r2SCAN ΔSCF on r2SCAN+rVV10 geometries run on (101) face of alpha-cristobalite SiO2 carrying 4.9 hydroxyls per square nanometre as single silanols, C atom (in C6H17N2OZr; bonded to 3 H and N; C-N 1.44 Å) of the adsorbed product of the step O-Zr(NEtMe)3* + H2O → O-Zr(NEtMe)2(OH)* + HNEtMe (earlier: Zr(NEtMe)4 binds at O-H and loses NEtMe as HNEtMe), θ = 0.61 nm⁻² (remark: not checked against measurements; the product may have lower forms) finished: core-level C 1s binding-energy shift (relative to C bonded to 3 H and N in gaseous Zr(NEtMe)4) = -0.03 eV, initial-state part of the C 1s shift (relative to C bonded to 3 H and N in gaseous Zr(NEtMe)4) = 0.29 eV, final-state (screening) part of the C 1s shift (relative to C bonded to 3 H and N in gaseous Zr(NEtMe)4) = -0.32 eV